Calculated properties

At the r2SCAN + a Boltzmann size-effect model level, Cu2Sc (I4/mmm) ((110) surface orientation, in-plane transport direction orthogonal to [1-10], no grain boundaries, purely diffuse surface scattering) (remark: not checked against measurements; its bulk resistivity comes from a calculation that missed its lab check) shows a square-wire resistivity at 295 K (5 nm wide) of 46.2 μΩ cm, a square-wire resistivity at 295 K (10 nm wide) of 30.8 μΩ cm and a square-wire resistivity at 295 K (20 nm wide) of 22.6 μΩ cm.
According to r2SCAN + a Boltzmann size-effect model, L12 Ir3Zr ((110) single crystal, transport along [001], fully diffuse surface scattering (p = 0)) (remark: not checked against measurements; its bulk resistivity comes from a calculation that missed its lab check) has a square-wire resistivity at 295 K (5 nm wide) of 26.5 μΩ cm, a square-wire resistivity at 295 K (10 nm wide) of 17.8 μΩ cm and a square-wire resistivity at 295 K (20 nm wide) of 13.4 μΩ cm.
According to r2SCAN + a Boltzmann size-effect model, BiPd (P6_3/mmc) ((0001) single crystal, transport along [11-20], fully diffuse surface scattering (p = 0)) (remark: not checked against measurements; its bulk resistivity comes from a calculation that missed its lab check) has a square-wire resistivity at 295 K (5 nm wide) of 31.5 μΩ cm, a square-wire resistivity at 295 K (10 nm wide) of 20.7 μΩ cm and a square-wire resistivity at 295 K (20 nm wide) of 15.4 μΩ cm.
At the r2SCAN + a Boltzmann size-effect model level, ε-cobalt monosilicide ((111) single crystal, transport along [10-1], fully diffuse surface scattering (p = 0)) (remark: not checked against measurements; its bulk resistivity comes from a calculation that missed its lab check; leaves out conduction by topological surface states) shows a square-wire resistivity at 295 K (5 nm wide) of 366 μΩ cm, a square-wire resistivity at 295 K (10 nm wide) of 230 μΩ cm and a square-wire resistivity at 295 K (20 nm wide) of 156 μΩ cm.
According to r2SCAN + a Boltzmann size-effect model, rock-salt tin monophosphide (Fm-3m) ((111) surface orientation, in-plane transport direction orthogonal to [10-1], no grain boundaries, purely diffuse surface scattering) (remark: not checked against measurements; its bulk resistivity comes from a calculation that missed its lab check) has a square-wire resistivity at 295 K (5 nm wide) of 30.2 μΩ cm, a square-wire resistivity at 295 K (10 nm wide) of 19.2 μΩ cm and a square-wire resistivity at 295 K (20 nm wide) of 13.8 μΩ cm.
At the r2SCAN + a Boltzmann size-effect model level, Ca2MgPd2 (Immm) ((010) surface orientation, in-plane transport direction orthogonal to [100], no grain boundaries, purely diffuse surface scattering) (remark: not checked against measurements; its bulk resistivity comes from a calculation that missed its lab check) shows a square-wire resistivity at 295 K (5 nm wide) of 31.0 μΩ cm, a square-wire resistivity at 295 K (10 nm wide) of 20.3 μΩ cm and a square-wire resistivity at 295 K (20 nm wide) of 14.5 μΩ cm.
At the r2SCAN + a Boltzmann size-effect model level, BePd2 (I4/mmm) ((110) surface orientation, in-plane transport direction orthogonal to [1-10], no grain boundaries, purely diffuse surface scattering) (remark: not checked against measurements; its bulk resistivity comes from a calculation that missed its lab check) shows a square-wire resistivity at 295 K (5 nm wide) of 27.9 μΩ cm, a square-wire resistivity at 295 K (10 nm wide) of 16.1 μΩ cm and a square-wire resistivity at 295 K (20 nm wide) of 10.2 μΩ cm.
At the r2SCAN + a Boltzmann size-effect model level, InIrLi2 (F-43m) ((111) single crystal, transport along [10-1], fully diffuse surface scattering (p = 0)) (remark: not checked against measurements; its bulk resistivity comes from a calculation that missed its lab check) shows a square-wire resistivity at 295 K (5 nm wide) of 28.4 μΩ cm, a square-wire resistivity at 295 K (10 nm wide) of 18.3 μΩ cm and a square-wire resistivity at 295 K (20 nm wide) of 12.9 μΩ cm.